| Crystal | System | Method | Remark | Bond distance R(Si–C) [Å] | Minimum Si–Cl bond length [Å] | max. Si-Cl bond distance [Å] | Adsorbate–surface Si–Ru bond length [Å] | z − z(top heavy atom of the adsorbate-free surface) [Å] |
|---|---|---|---|---|---|---|---|---|
| bare Ru(0001) | Si atom (in C3H7Cl2Si; bonded to C and 2 Cl, and to Ru of the surface) of reacted Si(nPr)Cl3 (split into C3H7Cl2Si (on Ru) and Cl (on Ru)), coverage 0.99 per nm² | r²SCAN+rVV10 | other products may be lower | 1.87 | 2.20 | 2.21 | 2.29 | 2.2 |